Computed values

Compound, Space group, Method, Compression modulus [GPa]
Sc2GeSe4, "C2/m, No. 12", PBEsol, 51
CaZn2Ga3, "P6/mmm, No. 191", PBEsol, 62
Pt3Ag2Cu, "P-3m1, No. 164", EAM (force field), 183
NaLiZrF6, "P312, No. 149", PBEsol, 31
Cd3HgS3Te, R3m, vdW-DF, 49
ordered Mg0.2Cd0.8S0.4Se0.6, "R3m, No. 160", PBEsol, 54
Cd3Hg3Se2Te4, "Cm, No. 8", PET-MAD-S 1.6 (machine-learned potential), 41
Ba2SrCu6Al3, "C2/m, No. 12", MACE-MPA-0 (machine-learned potential), 45